compound, symmetry, case, functional, result
hcp Lu, -, -, PBEsol, electronic density of states near the Fermi level (within about 0.2 eV) 1.626 states/eV per atom
Pt, -, at a pressure of 10 GPa, LDA+SOC, electronic density of states near the Fermi level (within about 0.2 eV) 1.563 states/eV per atom; avg. Fermi velocity vF 4.122 10⁵ m/s
NbW2Mo, Pmmm, under biaxial strain of -1.5% in the (001) plane, PW91, electronic density of states near the Fermi level (within about 0.2 eV) 0.442 states/eV per atom; avg. Fermi velocity vF 7.405 10⁵ m/s
WTaSe3Te, P3m1, -, PBE, electronic density of states near the Fermi level (within about 0.2 eV) 0.477 states/eV per atom
FePdB, Ima2, -, LDA, electronic density of states near the Fermi level (within about 0.2 eV) 0.704 states/eV per atom; spin polarization near the Fermi level -43.29 %; maximum atom-resolved spin moment 2.270 μ_B
AuCu2Sn, Amm2, "under biaxial strain of +1% in the (001) plane, other dimensions fixed", LDA, electronic density of states near the Fermi level (within about 0.2 eV) 0.291 states/eV per atom
LiRhIn2, Fm-3m, -, WC, electronic density of states near the Fermi level (within about 0.2 eV) 0.373 states/eV per atom; avg. Fermi velocity vF 8.965 10⁵ m/s
MoAsF, P-6m2, -, rVV10, electronic density of states near the Fermi level (within about 0.2 eV) 0.740 states/eV per atom; spin polarization near the Fermi level 39.88 %; maximum atom-resolved spin moment 0.548 μ_B
Fe3CoPd3, I4mm, -, r2SCAN, electronic density of states near the Fermi level (within about 0.2 eV) 0.501 states/eV per atom; spin polarization near the Fermi level -49.03 %; maximum atom-resolved spin moment 3.141 μ_B
B2 YAg, -, -, PBEsol, electronic density of states near the Fermi level (within about 0.2 eV) 0.643 states/eV per atom; avg. Fermi velocity vF 5.533 10⁵ m/s
MoN, P63/mmc, -, r2SCAN, electronic density of states near the Fermi level (within about 0.2 eV) 0.365 states/eV per atom
Ga2Ru, P4/mmm, -, PBEsol, electronic density of states near the Fermi level (within about 0.2 eV) 0.357 states/eV per atom; avg. Fermi velocity vF 8.603 10⁵ m/s
AuIn8Sb, C222, -, PBEsol, electronic density of states near the Fermi level (within about 0.2 eV) 0.480 states/eV per atom
A15 Ti3Ir, -, -, PBE, electronic density of states near the Fermi level (within about 0.2 eV) 1.403 states/eV per atom
VO2, -, ultrathin sheet, LDA (VWN), electronic density of states near the Fermi level (within about 0.2 eV) 0.682 states/eV per atom; spin polarization near the Fermi level -43.23 %; maximum atom-resolved spin moment 0.391 μ_B
Si3C2, R3m, -, rev-vdW-DF2, electronic density of states near the Fermi level (within about 0.2 eV) 0.156 states/eV per atom